Simulation summary

Formula & Space group & Case & Method & Remark & CBM depth below vacuum [eV] & experiment \\
\hline
ordered Hf$_{0.5}$Zr$_{0.5}$O$_2$ & #88 & (110) facet, 5.4 Å film & DFT-PBEsol & - & 2.39 & - \\
TiSiC$_2$ & #186 & (11-20) facet, 4.8 Å film & PW91 & - & 4.05 & - \\
WSeTe & #164 & two-dimensional (2D) nanosheet, 2 layers & HSE06@PBE & - & 3.02 & - \\
GaAlSbBi & R3m & (11-20) surface, 9.0 Å film & HSE06+D3(BJ) & - & 3.64 & - \\
In$_2$GaSb$_3$ & #44 & (010) facet, 20.3 Å film & DFT-r2SCAN & - & 4.16 & - \\
Lu$_4$S$_5$O & #5 & (100) facet, 4.9 Å film & HSE06+D3(BJ) & - & 2.75 & - \\
InGaN2 & P3m1 & (11-20) surface, 6.7 Å film & DFT-PBEsol & - & 4.62 & - \\
ordered AlSe$_{0.5}$S$_{0.5}$ & #164 & two-dimensional (2D) nanosheet, 1 layer & PBEsol+D3 & doubtful & 4.04 & - \\
ordered Ga$_{0.25}$Al$_{0.75}$N & #156 & (11-20) facet, 4.7 Å film & HSE06@PBE & - & 3.23 & - \\
ZnSe & - & (110) film, about 12 Å thick, with S for the outermost Se & DFT-PBE & - & 4.15 & - \\
alpha-PbO2-type SnO$_2$ & #60 & (001) facet, 10.6 Å film & DFT-PBE & - & 6.80 & SnO2 (P42/mnm): electron affinity 4.8 eV \\
BiSbSe$_2$I$_2$ & #26 & two-dimensional (2D) nanosheet, 2 layers & PBE+D3(BJ) & - & 4.63 & - \\
HgZn$_5$Te$_6$ & #8 & (010) facet, 6.5 Å film & DFT-r2SCAN & - & 3.58 & - \\
Al$_4$In$_2$Te$_3$Se$_3$ & - & two-dimensional (2D) nanosheet & DFT-PBEsol & doubtful & 3.72 & - \\
Hf$_2$SnS$_6$ & - & neutral S vacancy (V$_{S}$) (next to 1 Hf and 2 Sn) in a sheet, 27-atom cell & DFT-HSE06 & doubtful & 5.02 & - \\
WMoO6 & Amm2 & sheet, 1 layer & DFT-PBE & doubtful & 8.70 & - \\
chalcopyrite-type CuPN$_2$ & - & (110) facet, 6.2 Å film & DFT-r2SCAN & - & 3.95 & - \\
Al$_3$PAs$_2$ & #119 & (100) facet, 7.9 Å film & DFT (LDA) & - & 4.54 & - \\
Bi2Sb2SeTe5 & P2/m & sheet, 1 layer & DFT-HSE06 & - & 4.31 & - \\
Ga$_2$AlP$_3$ & #156 & (11-20) facet, 5.7 Å film & MS2 & - & 5.12 & - \\
ordered Si$_{0.5}$Ge$_{0.25}$Sn$_{0.25}$ & #156 & (11-20) facet, 8.1 Å film, hydrogen-capped & DFT-PBEsol & - & 3.43 & - \\
GaAl2N3 & Imm2 & (010) surface, 4.7 Å film & DFT-PBEsol & - & 3.86 & - \\
InP & - & (110) slab, about 8 Å thick & DFT-HSE06 & - & 3.66 & - \\
GaSe & #12 & two-dimensional (2D) nanosheet, 3 layers & r2SCAN+D3(BJ) & - & 3.75 & GaSe (phase not stated): electron affinity 3.35 eV \\